Calculated properties

formula	symmetry	method	result
Be2AsN3	Cmc21	diffusion Monte Carlo on cohesion (with LDA's fixed nodes)	cohesive energy E$_{coh}$ from diffusion quantum Monte Carlo 4.78 eV atom⁻¹
Au1 Cs4 Sn3	I$\bar{4}$, no. 82	HSE06	calculated minimum vertical gap between the valence and conduction bands 1.48 eV; calculated electronic band gap E$_{g}$ with SOC included 1.43 eV
Be1 I8 Li6	Fm$\bar{3}$m, no. 225	r2SCAN	mass density 4.20 g/cm^3; signed distance to the hull of all other phases (positive above) 94 meV atom⁻¹; atomization energy per atom 2.71 eV atom⁻¹
AgAlO2	P63/mmc	r2SCAN	shear elastic modulus 64 GPa; modulus of elasticity 171 GPa
Ag1 Ru1 S3	Pca2$_{1}$, no. 29	r²SCAN+rVV10	E$_{f}$ -0.40 eV atom⁻¹
In3Ge2	P2/m	r2SCAN	mass density 6.29 g/cm^3; atomization energy per atom 2.94 eV atom⁻¹; DOS(E$_{F}$) 0.26 per eV per atom
SiO	P21	r2SCAN	calculated minimum vertical gap between the valence and conduction bands 1.78 eV
NiFe2Cl6	P-3m1	r²SCAN+U+rVV10	volume per atom 21.0 Å³ per atom